Calculated properties

orthorhombic La$_3$Pd$_4$Ge$_2$Si$_2$ [Immm] | r²SCAN | optical absorption per unit volume of a small spherical particle in water between 400 and 700 nm: 20 μm²/μm³ | optical absorption per unit volume of a small spherical particle in water between 700 and 1350 nm: 8.0 μm²/μm³
orthorhombic HfZrP$_2$S$_2$ [Imm2] | r²SCAN | optical absorption per unit volume of a small spherical particle in water between 400 and 700 nm: 5.2 μm²/μm³ | optical absorption per unit volume of a small spherical particle in water between 700 and 1350 nm: 5.8 μm²/μm³
monoclinic La$_7$Rh$_5$ [C2/m] | r²SCAN | optical absorption per unit volume of a small spherical particle in water between 400 and 700 nm: 14 μm²/μm³ | optical absorption per unit volume of a small spherical particle in water between 700 and 1350 nm: 5.6 μm²/μm³
tetragonal RhPd$_3$Pt$_4$ [I4/mmm] | r²SCAN | optical absorption per unit volume of a small spherical particle in water between 400 and 700 nm: 11 μm²/μm³ | optical absorption per unit volume of a small spherical particle in water between 700 and 1350 nm: 2.0 μm²/μm³
Mg3Ir3Cu2B [P-62m] | r²SCAN | optical absorption per unit volume of a small spherical particle in water between 400 and 700 nm: 15 μm²/μm³ | optical absorption per unit volume of a small spherical particle in water between 700 and 1350 nm: 6.9 μm²/μm³
tetragonal Rh$_4$IrAl$_5$ [P4/mmm] | r²SCAN | optical absorption per unit volume of a small spherical particle in water between 400 and 700 nm: 17 μm²/μm³ | optical absorption per unit volume of a small spherical particle in water between 700 and 1350 nm: 7.2 μm²/μm³
orthorhombic LaBi$_3$ [Cmcm] | r2SCAN+rVV10 | optical absorption per unit volume of a small spherical particle in water between 400 and 700 nm: 18 μm²/μm³ | optical absorption per unit volume of a small spherical particle in water between 700 and 1350 nm: 3.4 μm²/μm³
tetragonal LaRhIrSi$_2$ [I$\bar{4}$m2] | r²SCAN | optical absorption per unit volume of a small spherical particle in water between 400 and 700 nm: 16 μm²/μm³ | optical absorption per unit volume of a small spherical particle in water between 700 and 1350 nm: 6.9 μm²/μm³
BaSr2SnN [P4/mmm] | r2SCAN+rVV10 | optical absorption per unit volume of a small spherical particle in water between 400 and 700 nm: 9.7 μm²/μm³ | optical absorption per unit volume of a small spherical particle in water between 700 and 1350 nm: 15 μm²/μm³
rhombohedral Y$_4$MgRu$_2$Zn [R$\bar{3}$m] | r²SCAN | optical absorption per unit volume of a small spherical particle in water between 400 and 700 nm: 16 μm²/μm³ | optical absorption per unit volume of a small spherical particle in water between 700 and 1350 nm: 8.2 μm²/μm³
MgFeRhIr [F-43m] | r²SCAN | optical absorption per unit volume of a small spherical particle in water between 400 and 700 nm: 11 μm²/μm³ | optical absorption per unit volume of a small spherical particle in water between 700 and 1350 nm: 3.7 μm²/μm³
CeRu2Ge2 [I4/mmm] | r²SCAN | optical absorption per unit volume of a small spherical particle in water between 400 and 700 nm: 16 μm²/μm³ | optical absorption per unit volume of a small spherical particle in water between 700 and 1350 nm: 6.1 μm²/μm³
tetragonal Ti$_3$MnRu$_2$ [P4/mmm] | r²SCAN | optical absorption per unit volume of a small spherical particle in water between 400 and 700 nm: 8.8 μm²/μm³ | optical absorption per unit volume of a small spherical particle in water between 700 and 1350 nm: 3.8 μm²/μm³
rhombohedral Mg$_2$Pt$_3$Sb [R$\bar{3}$m] | r²SCAN | optical absorption per unit volume of a small spherical particle in water between 400 and 700 nm: 19 μm²/μm³ | optical absorption per unit volume of a small spherical particle in water between 700 and 1350 nm: 4.0 μm²/μm³
CaPd4Si12 [Im-3] | r²SCAN | optical absorption per unit volume of a small spherical particle in water between 400 and 700 nm: 13 μm²/μm³ | optical absorption per unit volume of a small spherical particle in water between 700 and 1350 nm: 5.0 μm²/μm³
mohite (dicopper tin trisulfide) | r²SCAN | optical absorption per unit volume of a small spherical particle in water between 400 and 700 nm: 9.6 μm²/μm³ | optical absorption per unit volume of a small spherical particle in water between 700 and 1350 nm: 5.1 μm²/μm³